DFT results

Compound, Space group, System, Functional, Remark, Result
YAgTe2, P-421m, "(100) surface, 6.9 Å film", DFT (PBEsol), -, nearest-neighbor distance averaged over all atoms 2.804 Å; extent of the slab's atomic coordinates along the surface normal 6.810 Å; minimum atomic pair distance r_min 2.706 Å
B2 ScRu, "Pm-3m, no. 221", -, AM05, -, mean density of states in a window of roughly ±0.2 eV centred on EF 0.996 states/eV per atom
Ni2GeSi, Pmm2, "(110) surface, 6.9 Å film", r2SCAN meta-GGA, -, mean density of states in a window of roughly ±0.2 eV centred on EF 0.349 states/eV per atom
CdI2-type VTe2, -, "sheet, 1 layer", DFT-LDA, -, calculated energy gap 0.0 eV
orthorhombic AlOF, "Pmmn, no. 59", "sheet, 2 layers", PBE+D3(BJ), -, ionisation energy 7.9 eV
tetragonal Nb2Cr2CN, "P4mm, no. 99", "(110) slab, 4.3 Å film", optB88-vdW, doubtful, mean density of states in a window of roughly ±0.2 eV centred on EF 0.566 states/eV per atom
orthorhombic VWSi4, "Cmmm, no. 65", "(010) slab, 7.8 Å film", r2SCAN meta-GGA, -, vacuum work function 4.4 eV
rhombohedral GaS, "R3m, no. 160", "sheet, 2 layers", PBE+D3(BJ), -, cleaving energy 0.3 J m-2